With HSE06 on r²SCAN geometries, we obtain for an O atom (bonded to 2 Ga and 2 Zn; to 2 Ga and 1 Zn without the defect; 2.86 Å from the defect) at an O vacancy (charge 0; the missing O was bonded to 1 In, 1 Ga and 2 Zn; nearest metals Ga at 1.4 Å, Zn at 1.4 Å, In at 2.5 Å, Zn at 2.7 Å and Zn at 3.4 Å) in amorphous mixed oxide of indium, gallium and zinc in the atomic proportions 1:3:2 (remark: such values missed their lab check; a learned potential made the glass) a quadrupole coupling C_Q of ¹⁷O of 4.37 MHz.

Calculations on an O atom (bonded to 1 In, 1 Ga and 2 Zn; 3.11 Å from the defect) at an O vacancy holding one H (charge -1; as H on metal; the missing O was bonded to 1 In, 1 Ga and 1 Zn; nearest metals Ga at 2.0 Å, In at 2.1 Å, Zn at 2.4 Å, In at 3.2 Å and Zn at 3.5 Å) in amorphous mixed oxide of indium, gallium and zinc in the atomic proportions 1:1:4 with HSE06 on r²SCAN geometries (remark: such values missed their lab check; a learned potential made the glass; it may ionize in a larger cell; metals trap two of the electrons, and in HSE06 such forms are almost never as stable as charge +1) yield a quadrupole coupling C_Q of ¹⁷O of 4.83 MHz.

With HSE06 on r²SCAN geometries, we obtain for an O atom (bonded to 2 Ga and 2 Zn at 1.91 to 2.07 Å) in amorphous GaZnO_x (Ga/Zn = 2/1) (pristine structure from quench run 2) (remark: such values missed their lab check; a learned potential made the glass; the sign means little, as η is near 1) a quadrupole coupling C_Q of ¹⁷O of 2.69 MHz.

Calculations on an O atom (bonded to 2 In and 1 Ga; 2.68 Å from the defect) at interstitial H (charge -1; as a hydroxyl; nearest metals Zn at 2.5 Å, Ga at 2.9 Å, In at 2.9 Å, Ga at 2.9 Å and In at 3.0 Å) in amorphous mixed oxide of indium, gallium and zinc in the atomic proportions 3:1:2 with DFT-r2SCAN (remark: such values missed their lab check; a learned potential made the glass; it may ionize in a larger cell; metals trap two of the electrons, and in HSE06 such forms are almost never as stable as charge +1) yield a quadrupole coupling C_Q of ¹⁷O of 4.47 MHz and a field-gradient asymmetry η of 0.41.

Calculations on an O atom (bonded to 3 Ga; 2.59 Å from the defect) at interstitial H (charge -1; as a hydroxyl; nearest metals Ga at 2.3 Å, In at 2.6 Å, Ga at 2.7 Å, In at 3.0 Å and Ga at 3.5 Å) in amorphous InGaO_x (In/Ga = 2/1) with DFT-r2SCAN (remark: such values missed their lab check; a learned potential made the glass; it may ionize in a larger cell; metals trap two of the electrons, and in HSE06 such forms are almost never as stable as charge +1; includes a lasting rearrangement of the glass) yield a quadrupole coupling C_Q of ¹⁷O of 4.48 MHz and a field-gradient asymmetry η of 0.25.

Calculations on an O atom (bonded to 3 In and 1 Zn; 2.69 Å from the defect) at an O vacancy holding two H (charge +2; as one H on metal and a hydroxyl; the missing O was bonded to 3 In and 1 Ga; nearest metals Ga at 1.8 Å, In at 2.3 Å, In at 2.3 Å, In at 2.3 Å and In at 3.5 Å) in amorphous mixed oxide of indium, gallium and zinc in the atomic proportions 5:1:3 with LAK on r²SCAN geometries (remark: such values missed their lab check; a learned potential made the glass) yield a quadrupole coupling C_Q of ¹⁷O of 2.74 MHz.

With HSE06 on r²SCAN geometries, we obtain for an O atom (bonded to 1 Ga and 2 Zn; 2.89 Å from the defect) at interstitial H (charge +1; as a hydroxyl; nearest metals Ga at 2.4 Å, Zn at 2.5 Å, Ga at 3.2 Å, In at 3.3 Å and In at 3.6 Å) in amorphous In-Ga-Zn oxide (In:Ga:Zn = 1:1:2) (remark: such values missed their lab check; a learned potential made the glass) a quadrupole coupling C_Q of ¹⁷O of 4.94 MHz.

With HSE06 on r²SCAN geometries, we obtain for an O atom (bonded to 4 In at 2.08 to 2.27 Å) in amorphous mixed oxide of indium, gallium and zinc in the atomic proportions 10:1:1 (pristine structure from quench run 1) (remark: such values missed their lab check; a learned potential made the glass) a quadrupole coupling C_Q of ¹⁷O of 2.10 MHz.

With LAK on r²SCAN geometries, we obtain for an O atom (bonded to 3 In and 1 Ga at 1.89 to 2.29 Å) in low-density a-InGaZnO4 (ρ = 5.24 g/cm³) (pristine structure from quench run 6) (remark: such values missed their lab check; a learned potential made the glass) a quadrupole coupling C_Q of ¹⁷O of 2.12 MHz.

Calculations on an O atom (bonded to 4 In at 2.11 to 2.29 Å) in amorphous In-Ga oxide (In:Ga = 3:1) (defect-free, quenched sample 3) with r²SCAN with semicore states (remark: such values missed their lab check; a learned potential made the glass; the sign means little, as η is near 1) yield a quadrupole coupling C_Q of ¹⁷O of 1.14 MHz.

With LAK on r²SCAN geometries, we obtain for an O atom (bonded to 2 In and 1 Zn at 1.95 to 2.12 Å) in amorphous mixed oxide of indium, gallium and zinc in the atomic proportions 3:1:1 (pristine structure from quench run 4) (remark: such values missed their lab check; a learned potential made the glass) a quadrupole coupling C_Q of ¹⁷O of 4.70 MHz.

Calculations on an O atom (bonded to 1 In and 2 Ga; 3.08 Å from the defect) at an O vacancy (charge 0; the missing O was bonded to 2 In and 2 Zn; nearest metals In at 1.3 Å, In at 1.8 Å, Zn at 2.3 Å, Zn at 2.7 Å and Ga at 3.5 Å) in amorphous mixed oxide of indium, gallium and zinc in the atomic proportions 2:1:1 with HSE06 on r²SCAN geometries (remark: such values missed their lab check; a learned potential made the glass; includes a lasting rearrangement of the glass) yield a quadrupole coupling C_Q of ¹⁷O of 5.03 MHz.

With LAK on r²SCAN geometries, we obtain for an O atom (bonded to 1 In, 1 Ga and 2 Zn at 1.84 to 2.21 Å) in amorphous In-Ga-Zn oxide (In:Ga:Zn = 5:1:6) (defect-free, quenched sample 2) (remark: such values missed their lab check; a learned potential made the glass) a quadrupole coupling C_Q of ¹⁷O of -2.71 MHz.

With LAK on r²SCAN geometries, we obtain for an O atom (bonded to 3 In; 3.65 Å from the defect) at interstitial H (charge -1; as H on metal; nearest metals In at 1.9 Å, In at 2.0 Å, In at 2.7 Å, In at 2.9 Å and In at 3.4 Å) in amorphous In-Zn oxide (In:Zn = 5:1) (remark: such values missed their lab check; a learned potential made the glass; usually not the lowest form at this charge; includes a lasting rearrangement of the glass) a quadrupole coupling C_Q of ¹⁷O of 3.40 MHz.

Calculations on an O atom (bonded to 4 In; 3.50 Å from the defect) at interstitial H (charge -1; as a hydroxyl; nearest metals Zn at 2.4 Å, In at 2.7 Å, In at 2.8 Å, Ga at 2.9 Å and In at 3.1 Å) in amorphous mixed oxide of indium, gallium and zinc in the atomic proportions 2:2:1 with LAK on r²SCAN geometries (remark: such values missed their lab check; a learned potential made the glass; metals trap two of the electrons, and in HSE06 such forms are almost never as stable as charge +1) yield a quadrupole coupling C_Q of ¹⁷O of -1.59 MHz.

Calculations on an O atom (bonded to 3 Ga; 3.41 Å from the defect) at interstitial H (charge -1; as H on metal; nearest metals Ga at 1.6 Å, Ga at 2.2 Å, Ga at 2.5 Å, Ga at 2.6 Å and Ga at 3.2 Å) in a-Ga2O3 with LAK on r²SCAN geometries (remark: such values missed their lab check; a learned potential made the glass; usually not the lowest form at this charge; includes a lasting rearrangement of the glass) yield a quadrupole coupling C_Q of ¹⁷O of 5.29 MHz.

With DFT-r2SCAN, we obtain for an O atom (bonded to 3 Ga; 3.79 Å from the defect) (the highest in coupling of 3 such) at interstitial H (charge -1; as a hydroxyl; nearest metals Ga at 2.4 Å, In at 2.4 Å, Ga at 2.6 Å, Ga at 2.7 Å and Ga at 3.3 Å) in amorphous mixed oxide of indium, gallium and zinc in the atomic proportions 1:4:1 (remark: such values missed their lab check; a learned potential made the glass; metals trap two of the electrons, and in HSE06 such forms are almost never as stable as charge +1; includes a lasting rearrangement of the glass) a quadrupole coupling C_Q of ¹⁷O of 5.36 MHz and a field-gradient asymmetry η of 0.30.

With DFT-r2SCAN, we obtain for an O atom (bonded to 3 In at 2.05 to 2.18 Å) in amorphous mixed oxide of indium, gallium and zinc in the atomic proportions 4:1:1 (pristine structure from quench run 3) (remark: such values missed their lab check; a learned potential made the glass) a quadrupole coupling C_Q of ¹⁷O of 3.44 MHz and a field-gradient asymmetry η of 0.54.

Calculations on an O atom (bonded to 3 In; 3.61 Å from the defect) at an O vacancy (charge 0; the missing O was bonded to 3 In and 1 Zn; nearest metals In at 1.7 Å, In at 2.1 Å, Zn at 2.4 Å, In at 2.7 Å and Zn at 3.1 Å) in amorphous mixed oxide of indium, gallium and zinc in the atomic proportions 4:2:3 with HSE06 on r²SCAN geometries (remark: such values missed their lab check; a learned potential made the glass; it may ionize in a larger cell) yield a quadrupole coupling C_Q of ¹⁷O of 4.67 MHz.

With HSE06 on r²SCAN geometries, we obtain for an O atom (bonded to 3 In; 3.67 Å from the defect) at interstitial H (charge +1; as a hydroxyl; nearest metals In at 2.7 Å, In at 2.7 Å, In at 2.8 Å, In at 3.1 Å and In at 3.3 Å) in a-In2O3 (remark: such values missed their lab check; a learned potential made the glass; includes a lasting rearrangement of the glass) a quadrupole coupling C_Q of ¹⁷O of 4.92 MHz.

Calculations on an O atom (bonded to 2 In, 1 Ga and 1 Zn; 2.96 Å from the defect) at interstitial H (charge -1; as a hydroxyl; nearest metals Ga at 2.3 Å, In at 2.4 Å, Ga at 2.6 Å, Zn at 2.6 Å and In at 2.6 Å) in amorphous mixed oxide of indium, gallium and zinc in the atomic proportions 1:2:1 with HSE06 on r²SCAN geometries (remark: such values missed their lab check; a learned potential made the glass; metals trap two of the electrons, and in HSE06 such forms are almost never as stable as charge +1; includes a lasting rearrangement of the glass) yield a quadrupole coupling C_Q of ¹⁷O of 2.48 MHz.

With r²SCAN with semicore states, we obtain for an O atom (bonded to 2 Ga and 1 Zn at 1.81 to 1.98 Å) in amorphous Ga-Zn oxide (Ga:Zn = 5:1) (defect-free, quenched sample 1) (remark: such values missed their lab check; a learned potential made the glass) a quadrupole coupling C_Q of ¹⁷O of 4.66 MHz.

With LAK on r²SCAN geometries, we obtain for an O atom (bonded to 3 Ga; 2.87 Å from the defect) at interstitial H (charge +1; as a hydroxyl; nearest metals Ga at 2.6 Å, In at 2.6 Å, Ga at 2.7 Å, In at 2.8 Å and In at 3.0 Å) in amorphous mixed oxide of indium, gallium and zinc in the atomic proportions 2:3:1 (remark: such values missed their lab check; a learned potential made the glass) a quadrupole coupling C_Q of ¹⁷O of 4.43 MHz.